Simulation summary

Crystal & Space group & System & Theory & Result \\
\hline
rhombohedral Sc$_{8}$ZrN$_{6}$ & R$\bar{3}$ & at 4.5 GPa & DFT-LDA & electronic DOS in a window of about ±0.4 eV centered on the Fermi energy 0.369 states/eV per atom \\
monoclinic Ta$_{2}$Nb$_{9}$ & C2/m & ε_[001] = +1.5%, uniaxial & DFT (PBEsol) & electronic DOS in a window of about ±0.4 eV centered on the Fermi energy 1.390 states/eV per atom; strain-induced change in total energy 1.020 meV per atom; uniaxial stress (+ tensile, − compressive) 1.522 GPa \\
monoclinic WPS$_{5}$ & C2/c & - & DFT-LDA & electronic DOS in a window of about ±0.4 eV centered on the Fermi energy 0.357 states/eV per atom \\
C8H6N2O2Te4 & P-1 & -1.5% biaxial strain in the (010) plane & HSE06+D3(BJ) & electronic DOS in a window of about ±0.4 eV centered on the Fermi energy 0.068 states/eV per atom \\
TiW2Mo4Al & R3m & R3m order with 75% unlike pairs & r2SCAN meta-GGA & electronic DOS in a window of about ±0.4 eV centered on the Fermi energy 0.799 states/eV per atom; energy relative to the R$\bar{3}$m ordering with 100% unlike pairs 5.793 meV per atom \\
rhombohedral Al$_{3}$B$_{4}$N$_{6}$As & R3m & +1.6% equibiaxial strain in (0001), other strain components zero & r2SCAN meta-GGA & electronic DOS in a window of about ±0.4 eV centered on the Fermi energy 0.047 states/eV per atom; strain-induced change in total energy 7.517 meV per atom; average of the two in-plane principal stresses (tension taken as positive) 8.330 GPa \\
tetragonal Pd$_{8}$CuAgIn$_{6}$ & I4/mmm & - & r2SCAN meta-GGA & electronic DOS in a window of about ±0.4 eV centered on the Fermi energy 0.329 states/eV per atom \\
TaVO4 & Pmc21 & - & PBEsol+SOC & electronic DOS in a window of about ±0.4 eV centered on the Fermi energy 0.480 states/eV per atom; maximum atom-resolved spin moment 1.741 Bohr magnetons; maximum absolute site-resolved orbital moment m$_{orb}$ 0.046 Bohr magnetons \\